DFT results

tungsten monocarbide (WC) in P-6m2, no. 187, self-supporting film (orientation (11-20), thickness 3.06 nm), 21-atomic-layer-thick film by r²SCAN (remark: magnetic here, unlike the bulk, perhaps spuriously) => relaxed d_1,2 (top layer = 1) 1.319 Å, relaxed d_2,3 (top layer = 1) 1.473 Å, relaxed d_3,4 (top layer = 1) 1.451 Å